Calculated properties

delafossite CuCoO2 in R-3m by r2SCAN+U => formation energy -1.1 eV/atom
SrCdSn2O6 in C2/m by HSE06 => calculated band gap 3.7 eV
Cs₂HgTe₂ in I4/mmm by r2SCAN => volume 57 Å³/atom
Ba₂CaAu₂ in Immm by PBE => formation energy -0.6 eV/atom
K₂TiS₃ in Cmcm by HSE06 => calculated band gap 2.0 eV
Cs2RbCoCl6 in Fm-3m by r2SCAN => electronic permittivity by r2SCAN 3.01
Li2UO4 in Cmmm, temperature: 300 by Boltzmann equation in PET-OMat, on a structure that the potential relaxed and DFT didn't => share of the lattice thermal conductivity that is tunnelling between modes at 300 K by the Boltzmann equation in a learned potential 2 %, share of the heat-carrying phonons' scattering that is by four-phonon collisions at 300 K by the Boltzmann equation in a learned potential 7 %, free path beyond which half of the heat is carried at 300 K by the Boltzmann equation in a learned potential 40.7 nm
Ba3AsBr3 in P2/m by r2SCAN+rVV10 => volume 38 Å³/atom
LiAcSb₂Te in P4/nmm by r2SCAN+rVV10, for the best-conducting or the mean polarisation => energy of the lowest plasmon for the best-conducting or the mean polarisation 14.57 eV
Y4PdIn12 in Im-3m by PBEsol, Reuss's bound at 300 K => Reuss bulk modulus at 300 K by PBEsol 65 GPa
K2AgNbO4 in Amm2 by r2SCAN => formation energy -2.0 eV/atom
In₄N₂S₃ in C2/m by r2SCAN+rVV10 => density-of-states mass of the electrons 0.12 mₑ, electron mass in the lightest direction 0.12 mₑ, electron mass in the heaviest direction 0.14 mₑ, electrons' distance to the next band at their edge 2.21 eV, density-of-states mass of the holes 3.84 mₑ, hole mass in the lightest direction 0.46 mₑ